Calculated properties

Within r2SCAN meta-GGA, tetragonal AsHgLiO4 (space group I-4, tetragonal) is found to have a net moment of 0.0 μB/atom.
cubic Cs2F6NiPb (space group Fm-3m, cubic) was studied in r2SCAN+U, where its net moment equals 0.0 μB/atom.